DFT results

Within SG4, trigonal Ti₉Zn₃CN₂ (P3̄m1, trigonal) is found to have a density of states within about 0.4 eV of the Fermi level of 0.664 states/eV per atom.

tetragonal CuLi₄ (I4/m, tetragonal) was studied in OFR2, where its density of states within about 0.4 eV of the Fermi level equals 0.387 states/eV per atom.

Within PBEsol, monoclinic Nb₅GaSb₂ (C2/c, monoclinic) is found to have a density of states within about 0.4 eV of the Fermi level of 0.585 states/eV per atom.

Within MVS, Bi at the Si position (next to 6 Ni, 1 Ru and 6 Si) in rhombohedral RuNi₃Si₄ (R3, rhombohedral) (1 in 16) is found to have a density of states within about 0.4 eV of the Fermi level of 0.314 states/eV per atom.

orthorhombic BaPbRhGe₂ (Fmm2, orthorhombic) was studied in revTPSS, where its density of states within about 0.4 eV of the Fermi level equals 0.426 states/eV per atom.

Sn at the Co position in C15 NbCo₂ (Fd3̄m, cubic) (1 in 16) was studied in r²SCAN, where its density of states within about 0.4 eV of the Fermi level equals 1.364 states/eV per atom.

Within HISS, In at the Si position in CsCl-type cobalt monosilicide (Pm3̄m, cubic) (1 in 16) is found to have a density of states within about 0.4 eV of the Fermi level of 0.113 states/eV per atom, a spin polarisation near the Fermi level of 29.21 %, a net spin moment of the cell of 13.6 μB and a largest spin moment on one atom of 1.160 μB.

Within HISS, Ti5Nb5Si6 (Amm2) is found to have a density of states within about 0.4 eV of the Fermi level of 0.493 states/eV per atom.

Zr substituting for Hf (14-fold site) in Hf5Fe2Au (I4/mcm) (1 in 20) was studied in GAM, where its density of states within about 0.4 eV of the Fermi level equals 0.941 states/eV per atom.

Sn at the In position in rhombohedral SrInB₂O₆ (R3̄, rhombohedral) (1 in 4) was studied in r²SCAN, where its density of states within about 0.4 eV of the Fermi level equals 0.431 states/eV per atom.

Sb substituting for Se in Cu3AsSe4 (P-43m) (1 in 16) was studied in LDA, where its density of states within about 0.4 eV of the Fermi level equals 0.483 states/eV per atom.

Within optB88-vdW, cubic MgTiFe₄ (F4̄3m, cubic) (remark: doubtful) is found to have a density of states within about 0.4 eV of the Fermi level of 0.912 states/eV per atom, a spin polarisation near the Fermi level of -2.37 % and a largest spin moment on one atom of 1.740 μB.

Within r²SCAN, SrLa2AlO (P4/mmm) is found to have a density of states within about 0.4 eV of the Fermi level of 0.486 states/eV per atom.

Within r2SCAN+SOC, monoclinic RhIr₂Te₆ (C2/m, monoclinic) is found to have a density of states within about 0.4 eV of the Fermi level of 0.272 states/eV per atom.

N at the O position (next to 2 As and 1 Ru) in tetragonal RuAsO₄ (I4₁md, tetragonal) (1 in 16) was studied in HSE06, where its density of states within about 0.4 eV of the Fermi level equals 0.194 states/eV per atom.

A neutral B interstitial in La8Si5As (I-4) (28-atom cell) was studied in optB88-vdW, where its density of states within about 0.4 eV of the Fermi level equals 0.657 states/eV per atom.

Within r²SCAN, a neutral Ti-on-Ga antisite in TiGaAl (I41/amd) (24-atom cell) is found to have a density of states within about 0.4 eV of the Fermi level of 0.485 states/eV per atom.

Within mBEEF, monoclinic LaY₂AlC (P2/m, monoclinic) is found to have a density of states within about 0.4 eV of the Fermi level of 0.426 states/eV per atom.

Within vdW-DF-C09, monoclinic Mg₂Pd₅Ag₃Au₂ (Cm, monoclinic) is found to have a density of states within about 0.4 eV of the Fermi level of 0.357 states/eV per atom.

Within r²SCAN, Ru at the Ti position in alpha-TiAu (1 in 16) is found to have a density of states within about 0.4 eV of the Fermi level of 0.604 states/eV per atom.

orthorhombic Ag₂CuSn₂ (Fmmm, orthorhombic) was studied in rVV10, where its density of states within about 0.4 eV of the Fermi level equals 0.381 states/eV per atom.

A neutral B vacancy defect in monoclinic La₄B₂N₅ (C2/m, monoclinic) (33-atom cell) was studied in PBEsol, where its density of states within about 0.4 eV of the Fermi level equals 0.134 states/eV per atom.

Within BLYP, Bi at the Sn position in cubic antiperovskite Ba₃SnN (1 in 8) is found to have a density of states within about 0.4 eV of the Fermi level of 1.112 states/eV per atom.

W at the Ta position (15-fold site) in mu-phase Ta₇Ni₆ (1 in 28) was studied in r2SCAN+SOC, where its density of states within about 0.4 eV of the Fermi level equals 0.885 states/eV per atom.